| Formula | Symmetry | System | Theory | Result |
|---|---|---|---|---|
| monoclinic GaAl2In2Y3N8 | Cm | -1.2% [100] uniaxial strain | DFT (r2SCAN) | energy relative to the unstrained cell 1.226 meV/atom; uniaxial stress, positive in tension -2.590 GPa |
| orthorhombic Ti2ZrPb3O9 | Pmm2 | biaxial ε_∥ = +1%, (001) plane | PET-MAD-S 1.6 (machine-learned potential) | energy relative to the unstrained cell 1.612 meV/atom; mean in-plane stress, positive in tension 1.960 GPa |
| tetragonal Cu2LaSi2 | I4/mmm | uniaxial [110] strain of +4.5%, laterally clamped | PET-OMAD-S (machine-learned potential) | energy relative to the unstrained cell 16.63 meV/atom; uniaxial stress, positive in tension 6.797 GPa |
| WMoSe4 | P-6m2 | +2.25% biaxial strain in the (0001) plane, other dimensions held | PBE+D3(BJ) | energy relative to the unstrained cell 13.27 meV/atom; mean in-plane stress, positive in tension 4.780 GPa |
| vacancy-ordered double perovskite SnCs2Cl6 | - | biaxial ε_∥ = -1.2%, (001) plane | vdW-DF-cx | energy relative to the unstrained cell 0.509 meV/atom; mean in-plane stress, positive in tension -0.247 GPa |
| Mn3Ag2Cu5 | P4/mmm | +0.8% biaxial strain in the (001) plane | MACE-MPA-0 (machine-learned potential) | energy relative to the unstrained cell 0.059 meV/atom; mean in-plane stress, positive in tension 0.065 GPa |
| orthorhombic ordered Hg0.5Cd0.5Se0.25S0.25Te0.5 | Pmm2 | (001) in-plane biaxial strain of +1%, no out-of-plane cell relaxation | PET-OMat-S+D3(BJ) (machine-learned potential) | energy relative to the unstrained cell 1.834 meV/atom; mean in-plane stress, positive in tension 0.922 GPa |
| cubic BaZrO3 | Pm-3m | +2% biaxial strain in the (111) plane | DFT (PBEsol) | energy relative to the unstrained cell 10.75 meV/atom; mean in-plane stress, positive in tension 5.833 GPa |
| ScIn3N4 | Pm-3m | -3% biaxial strain in the (001) plane | DFT (PBEsol) | energy relative to the unstrained cell 25.77 meV/atom; mean in-plane stress, positive in tension -11.88 GPa |
| beta-Ag2Te | P2_1/c | +3% shear deformation between [010] and [100] | DFT (r2SCAN) | energy relative to the unstrained cell 1.133 meV/atom; shear stress 0.526 GPa |
| monoclinic TiSc2SiO7 | Cm | biaxial ε_∥ = -1.2%, (001) plane | rigid-ion Morse (force field) | energy relative to the unstrained cell 2.171 meV/atom; mean in-plane stress, positive in tension -2.388 GPa |
| monoclinic NbTa2TiC4 | P2/m | uniaxial [010] strain of +1.6%, laterally clamped | MACE-MPA-0 (machine-learned potential) | energy relative to the unstrained cell 5.092 meV/atom; uniaxial stress, positive in tension 9.108 GPa |
| orthorhombic ZnSn3O4 | Pmm2 | biaxial ε_∥ = +1%, (001) plane | PBE+D3(BJ) | energy relative to the unstrained cell 1.346 meV/atom; mean in-plane stress, positive in tension 1.457 GPa |
| orthorhombic AuLa | Cmcm | biaxial ε_∥ = +1%, (001) plane | PET-OMat-S (machine-learned potential) | energy relative to the unstrained cell 1.369 meV/atom; mean in-plane stress, positive in tension 0.753 GPa |
| tetragonal BiBa4Sb | I4mm | biaxial ε_∥ = -1.6%, (001) plane | PET-MAD-S 1.6 (machine-learned potential) | energy relative to the unstrained cell 3.472 meV/atom; mean in-plane stress, positive in tension -0.814 GPa |
| NaCl-type CdS | - | biaxial ε_∥ = +4.5%, (001) plane | MACE-MPA-0 (machine-learned potential) | energy relative to the unstrained cell 24.86 meV/atom; mean in-plane stress, positive in tension 3.694 GPa |